crystal, case, functional, shortest adsorbate-surface Ru-Ru bond length [Å], maximum Ru–C bond distance in the adsorbate [Å], maximum C-C bond length within the adsorbate [Å]
Ru(cod) adsorbed on Ru(0001), "cod: 1,5-cyclooctadiene", rev-vdW-DF2, 2.39, 2.19, 1.55